r2SCAN + SOC run on C8H5BrN4 [P2_1/c, no. 14] finished: SOC-induced valence-band spin splitting = 0.00 meV, α (VB spin splitting) = 0.00 eV Å, spin splitting of the conduction band = 0.00 meV, spin-splitting strength α in the conduction band = 0.00 eV Å